| Formula | Symmetry | System | Method | Remark | Result |
|---|---|---|---|---|---|
| MnPtI₆ | P312 | - | r2SCAN+U | - | ρ 5.31 g/cm^3 |
| CuCrF₆ | R3̄ | - | r2SCAN+U | - | maximum on-site magnetic moment 2.18 μ_B; magnetic polarization J 0.13 T; E(lowest non-FM order) − E(FM) -181 meV per magnetic atom |
| GeSb₂Te₄ | R3m | - | DFT-HSE06 | - | calculated minimum direct band gap 0.45 eV |
| LuPtSi | I4₁md | - | DFT-r2SCAN | - | ρ 11.48 g/cm^3; decomposition energy (negative if stable) 69 meV atom⁻¹; cohesive energy 6.09 eV/atom; density of states at the Fermi energy 0.45 per eV per atom |
| Sr₂YSbO₆ | P2₁/c | - | DFT-HSE06 | - | calculated bandgap energy 5.78 eV |
| Pt4Zn3Ge5 | P-4m2 | - | DFT-r2SCAN | - | flat-surface solar absorptance 29 %; −ε1/ε2 at 633 nm 0.89; R(633 nm) 71 %; luminous transmittance in daylight (10 nm film) 30 %; polarised reflectance contrast ΔR at 633 nm 1 points |
| Ca₂Cu₂I | P6̄m2 | - | DFT-PBEsol | - | resistivity ρ at 300 K 17.6 μΩ·cm |
| Heusler Ru₂TaGa | - | - | r2SCAN+rVV10 | - | formation energy -0.66 eV/atom |
| Rb₂MgGeCl₆ | R3̄ | - | DFT-HSE06 | - | calculated bandgap energy 4.10 eV |
| ullmannite-type IrSbSe | P213 | - | DFT-HSE06 | - | calculated minimum direct band gap 2.06 eV |
| Cs2PbS3 | Cmcm | - | r2SCAN+rVV10 | - | ρ 4.53 g/cm^3; decomposition energy (negative if stable) 90 meV atom⁻¹; cohesive energy 3.23 eV/atom |
| NaLi₃(SO₄)₂ | P3 | - | DFT-r2SCAN | - | formation energy -2.01 eV/atom |
| Na₂FeGaTe₄ | I4̄2m | - | r2SCAN+rVV10 | - | calculated minimum direct band gap 0.85 eV |
| Na₂TeO₄ | Pbam | - | DFT-PBEsol | - | static k value 10.0 |
| Mg₂IrH₆ | Fm3̄m | - | DFT-r2SCAN | - | formation energy -0.29 eV/atom |
| Ba₂GeP₂ | P2₁/c | - | r2SCAN, of the electrons alone, at long wavelengths | - | birefringence 0.251; n 3.080 |
| SrSn₃As₄ | R3̄m | - | isotropic Eliashberg theory in r2SCAN | - | superconducting Tc within the isotropic approximation to Eliashberg theory 0.0 K |
| SrCa₃Zr₄O₁₂ | P4₂mc | - | DFT-PBEsol | without LO-TO splitting | highest phonon wavenumber at q = 0 (without LO–TO splitting) 773 cm⁻¹ |
| tetragonal CsSnBr₃ | - | - | DFT-r2SCAN | - | electronic part of the relative permittivity (εel) 5.67; lowest zone-centre optical mode frequency -37 cm⁻¹; frequency of the highest optical mode at the Γ point (LO–TO splitting included) 154 cm⁻¹ |
| CsBiO2 | C2/c | - | DFT-r2SCAN | - | formation energy -1.45 eV/atom |
| RbLiCrO4 | P31c | - | DFT-HSE06 | - | calculated bandgap energy 4.44 eV |
| MgPd₅Si | P4/mmm | - | DFT-r2SCAN | - | r2SCAN plasma frequency 5.20 eV; 300 K resistivity of 8-nm-wide square nanowires calculated with the r²SCAN functional 14.4 μΩ·cm; ρph(77 K) from Ziman's formula with r2SCAN 1.30 μΩ·cm; phonon-limited temperature coefficient of resistivity α (r2SCAN, 300 K) 0.36 % per K; r2SCAN Drude scattering time τ at 300 K 23.6 fs; r2SCAN electrical resistivity anisotropy ratio (max/min) 1.28 |
| MnPtO₃ | R3c | - | r2SCAN+rVV10 | - | average electron effective mass 1.29 m0 |
| SrZrWN₃ | P3m1 | - | DFT-PBEsol | - | magnetic moment per atom 0.00 μ_B/atom |
| Rb2AgSbCl6 | I4/m | - | DFT-HSE06 | - | calculated minimum direct band gap 3.40 eV |
| TlAlW₂O₈ | P3̄m1 | - | DFT-r2SCAN | - | magnetic moment per atom 0.00 μ_B/atom |
| ScTa₂B₄C | R3̄m | - | DFT-PBEsol | - | magnetic moment per atom 0.00 μ_B/atom |
| YAgS2 | R-3m | - | DD-r2SCANH with spin-orbit coupling | - | Eg^dir − Eg (DD-r2SCANH) 0.30 eV |
| SrAgSb | P6₃/mmc | - | r2SCAN+rVV10 | - | magnetic moment per atom 0.00 μ_B/atom |
| ScNbSnB2 | P3m1 | - | PBEsol, at 300 K with vibrations | - | finite-temperature volume V at 300 K (DFT-PBEsol, vibrations included) 13.96 A^3/atom |
| Al4Sb2O9 | P-3c1 | - | DFT-HSE06 | - | calculated minimum direct band gap 5.22 eV; calculated E_gap with SO coupling 4.40 eV |
| Na2HfF6 | P-31m | gap: HSE06, wavelength: 589, thickness: 500 | r2SCAN with independent particles and HSE06's gap, at long wavelengths | - | zero-frequency IPA refractive index n(0) 1.43; long-wavelength birefringence in the independent-particle approximation 0.003 |